Computed values

r2SCAN+DMFT at 600 K with a fixed double counting, paramagnetic run on V3CrNi8 in Fmmm, double counting: fixed, bands: r2scan, kelvin: 600 finished: DMFT gap in the paramagnetic phase = 0.0 eV, mass renormalisation factor within DMFT = 1.35, DMFT Sommerfeld coefficient Cel/T per formula unit = 29.5 mJ/(mol K²), largest persistent on-site moment along one axis in the paramagnetic DMFT solution = 0.44 μB, maximum instantaneous local moment along a single axis (DMFT) = 2.09 μB